Calculated properties

ωB97M-V//ωB97X-D3(BJ) gives the gas-phase dissociative electron attachment e⁻ + WF5(OEt) → WF4(OEt) + F⁻ (remark: not checked against measurements) a thermochemical threshold energy at 0 K of 1.52 eV.
LAK on r2SCAN geometries gives an O atom (bonded to 3 In and 1 Ga; 3.03 Å from the defect) at interstitial H (charge -1; as H on metal; nearest metals In at 1.9 Å, In at 2.3 Å, In at 2.7 Å, In at 3.2 Å and Ga at 3.4 Å) in non-crystalline In-Ga oxide of metal composition In:Ga = 1:1 (remark: such values missed their lab check; a learned potential made the glass; usually not the lowest form at this charge) a quadrupole coupling C_Q of ¹⁷O of 2.00 MHz.
r2SCAN ΔSCF gives O in an interstitial position neighboring H in an interstitial position (O$_{i}$–H$_{i}$) in diamond-cubic Ge (at the measured lattice, charge +1, atom: O with 1 H at 0.98 Å and 2 Ge at 1.91 Å, part of the defect) (remark: such values missed their lab check; one k-point can split like atoms by about 0.3 eV) a core-level O 1s binding-energy shift (relative to interstitial O at charge 0) of 2.86 eV, an initial-state part of the O 1s shift (relative to interstitial O at charge 0) of 2.33 eV and a final-state (screening) part of the O 1s shift (relative to interstitial O at charge 0) of 0.53 eV.
harmonic transition-state theory on optB88-vdW//rev-vdW-DF2 predicts that Si$_3$H$_8$_ad → SiH$_3$SiH$_2$SiH$_2$_ad + H_ad on δ-Ni$_2$Si (100) (Ni-terminated, axes b < a < c) (remark: the same calculation in rev-vdW-DF2 missed its lab check on barriers; an adsorbate has partly split; the barrier may be too low, as DFT didn't follow the whole path; it probably has a faster way to split) has a log10 of the forward rate constant in s⁻¹ (200 °C) of 12.9, a log10 of the forward rate constant in s⁻¹ (300 °C) of 13.0, a log10 of the forward rate constant in s⁻¹ (400 °C) of 13.0 and a log10 of the backward rate constant in s⁻¹ (300 °C, per site at unit coverages) of 8.9.